Compound  Symmetry  Case  Functional  Theoretical band-gap energy [eV]
K2AgLuCl6  Fm-3m  at 1 GPa  HSE06+D3(BJ)-ATM  4.97